First-principles data

Compound; Space group; Theory; Result; experiment
TiS2; R-3m; r2SCAN+rVV10; "mass per unit volume 3.11 g/cm^3; signed distance to the hull of all other phases (positive above) 10 meV atom⁻¹; crystal binding energy relative to isolated atoms 5.18 eV atom⁻¹"; "TiS2 (C6, P-3m1): density 3.27 g/cm³; TiS2 (CdI2 type, P-3m1): cohesive energy 326.2 kcal/mol"
ScGaAl2; P4/mmm; PBE; "mass per unit volume 4.07 g/cm^3; signed distance to the hull of all other phases (positive above) 2 meV atom⁻¹; crystal binding energy relative to isolated atoms 3.87 eV atom⁻¹; N(EF) 0.36 per eV per atom"; -
Pb2WO4F2; Aea2; r²SCAN; "mass per unit volume 8.73 g/cm^3; signed distance to the hull of all other phases (positive above) 12 meV atom⁻¹; crystal binding energy relative to isolated atoms 5.20 eV atom⁻¹"; -
LuTe2; P4/nmm; r2SCAN+rVV10; "mass per unit volume 8.56 g/cm^3; signed distance to the hull of all other phases (positive above) 111 meV atom⁻¹; crystal binding energy relative to isolated atoms 4.38 eV atom⁻¹; N(EF) 0.15 per eV per atom"; -
Pb2MgCa; Fm-3m; PBEsol; "mass per unit volume 7.37 g/cm^3; N(EF) 0.42 per eV per atom"; -
SrBaNH; R3m; r2SCAN+rVV10; "mass per unit volume 4.66 g/cm^3; signed distance to the hull of all other phases (positive above) 11 meV atom⁻¹; crystal binding energy relative to isolated atoms 3.59 eV atom⁻¹"; -
Li2NiN; P6/mmm; r2SCAN+rVV10; "mass per unit volume 3.40 g/cm^3; signed distance to the hull of all other phases (positive above) 15 meV atom⁻¹; crystal binding energy relative to isolated atoms 3.62 eV atom⁻¹; N(EF) 0.31 per eV per atom"; -
PbCaBa; P4/nmm; r²SCAN; "mass per unit volume 5.35 g/cm^3; signed distance to the hull of all other phases (positive above) 9 meV atom⁻¹; crystal binding energy relative to isolated atoms 3.09 eV atom⁻¹"; -